Computed values

* triclinic C16H13NO7Zn (P-1, triclinic): r2SCAN+rVV10 electron effective mass mn* (density of states) 8.7 m_0, effective density of states in the conduction band at 300 K 6.5e+20 cm^-3, energy separation to the next conduction band 0.00 eV, mh* 2.9 m_0, m*_DOS,h 4.0 m_0, VB effective density of states at 300 K 2e+20 cm^-3